Simulation summary

- Cs3VTe4 (I-43m): PET-OMAD-S (machine-learned potential) minimum optical phonon frequency ω_min at the Γ point (imaginary modes negative) 31.49 cm-1